First-principles data

1. AlNb2C MAX phase: DFT-r2SCAN mean atomic volume 14.5 Å³ per atom
2. ordered Mg0.5Zn0.5O [R-3m], under biaxial strain of +1.5% in the (0001) plane: DFT-PBEsol mean atomic volume 9.7 Å³ per atom